Calculated properties

In2Zr5Te8 in C2/m by r²SCAN+rVV10 → total magnetic moment per atom 0.0 μ_B/atom
AcAl4 in I4/mmm by DFT-r2SCAN → total magnetic moment per atom 0.0 μ_B/atom